compound & space group & case & method & remark & energy above the r2SCAN ground-state configuration (Br coordinated by 6 Rh and 4 Si, host Si displaced from its lattice position, ZPE not included) [eV] \\
\hline
RhSi & Pnma & interstitial Br, another low site, Br takes a site of Si and pushes that atom out, Br next to 6 Rh and 3 Si, host Si displaced off the lattice sites, 0.09 Å from the nearest ideal Si site & DFT (r2SCAN) & not checked against measurements; the lowest interstitial has a host atom off its site, which may take a high barrier to reach; the small cell strains the interstitial, raising its energy & 0.08 \\